First-principles data

[DFT-PBEsol] Ba2LaTi2O7 [I4/mmm, #139], V(O)^× center (site 3 of 3), 24-atom simulation cell: mean outward NN displacement Δr around the defect = 0.017 Å, maximum displacement of a host atom from its unrelaxed position = 0.345 Å
[r²SCAN+rVV10] WTiMo2Te8 [P1, #1], Ti(Mo)^× center (site 1 of 2), 24-atom simulation cell: mean outward NN displacement Δr around the defect = 0.010 Å, maximum displacement of a host atom from its unrelaxed position = 0.116 Å
[DFT (r2SCAN)] Ru3GeSi2 [P4/mmm, #123], Ru(Si)^× center, 24-atom simulation cell: mean outward NN displacement Δr around the defect = 0.052 Å, maximum displacement of a host atom from its unrelaxed position = 0.065 Å
[DFT (r2SCAN)] Sr3Ni4Sb4 [I-42m, #121], Sb(Ni)^× center, 33-atom simulation cell: mean outward NN displacement Δr around the defect = 0.440 Å, maximum displacement of a host atom from its unrelaxed position = 0.882 Å
[hybrid DFT (HSE06)] Fr2RbNbTe4 [I-42m, #121], Rb(Fr)^× center, 32-atom simulation cell: mean outward NN displacement Δr around the defect = -0.140 Å, maximum displacement of a host atom from its unrelaxed position = 0.171 Å
[DFT-PBEsol] Ba6AgN [R-3, #148], V(N)^× center, 32-atom simulation cell: mean outward NN displacement Δr around the defect = 0.297 Å, maximum displacement of a host atom from its unrelaxed position = 0.307 Å
[r²SCAN+D3(BJ)] TaTi2Sn2Se10 [P3m1, #156], V(Ti)^× center (site 1 of 2), 45-atom simulation cell: mean outward NN displacement Δr around the defect = -0.181 Å, maximum displacement of a host atom from its unrelaxed position = 0.735 Å
[r²SCAN+rVV10] WCl2Br2 [Immm], neutral Br vacancy (site 1 of 2), 30-atom cell: mean outward NN displacement Δr around the defect = -0.004 Å, maximum displacement of a host atom from its unrelaxed position = 0.189 Å